Simulation summary

Q: What does r2SCAN+rVV10 give for monoclinic BaCaLa2Te4 in P2/m?
A: The modulus of the calcium nuclear quadrupole coupling e²Qq/h is 0.108 MHz and the frequency of the uppermost Ca NQR line is 0.021 MHz.

Task: estimate the HSE06 hybrid DFT result for triclinic AuRu(SO4)2 in P-1.
Answer: calculated min. direct gap 2.39 eV

Q: What does r2SCAN meta-GGA give for tetragonal Zr4CuGe in P4/mcc?
A: The DOS(E_F) is 1.09 per eV per atom.

Task: estimate the r2SCAN meta-GGA result for Y4Cu3Sb8 in I-42m.
Answer: ⟨V_Bader⟩(Y) 16.4 Å^3, ⟨V_Bader⟩(Cu) 15.2 Å^3 and ⟨V_Bader⟩(Sb) 31.1 Å^3

Task: estimate the r2SCAN meta-GGA result for LaCuAsP in I4/mmm.
Answer: atomic volume 20 Å^3/atom

Q: What does r2SCAN meta-GGA give for Ba2AlNbO6 in Fm-3m?
A: The atomic volume is 13 Å^3/atom.

Q: What does r2SCAN+rVV10 give for rhombohedral CsLi2LaI6 in R-3?
A: The energy separation between the two highest valence bands is 0.00 eV.

Q: What does r2SCAN meta-GGA give for hexagonal CaPd6Si4 in P-6m2?
A: The plasma energy ħω_p is 3.73 eV, the v_F,rms is 5.59 ×10⁵ m/s, the resistivity–mean free path product (ρλ) is 21.0 ×10⁻¹⁶ Ω m², the smallest principal plasma frequency is 3.51 eV, the ω_p,max is 4.13 eV and the product of resistivity and electron mean free path along the most favourable axis is 16.8 ×10⁻¹⁶ Ω m².